First-principles data

crystal & space group & functional & result \\
\hline
GaCuZr & Imm2 & r²SCAN & N_4d(E$_F$) of Zr in states/(eV·Zr atom) 1.12; N_3d(E$_F$) of Cu in states/(eV·Cu atom) 0.14; N_4s(E$_F$) of Ga in states/(eV·Ga atom) 0.012; N_4p(E$_F$) of Ga in states/(eV·Ga atom) 0.22 \\
Pd$_8$MnTe$_2$ & C2/m & r²SCAN & compression modulus 110 GPa \\
V$_3$Pb$_2$O$_9$ & P1 & r²SCAN+U & average partial charge on lead by Bader partitioning 1.53 e; average partial charge on vanadium by Bader partitioning 2.25 e; average partial charge on oxygen by Bader partitioning -1.09 e \\
MoTl$_3$O$_3$F$_3$ & R3 & r²SCAN & m$_h$* (ab plane) 3.7 m_0; m$_h$* along c 2.3 m_0 \\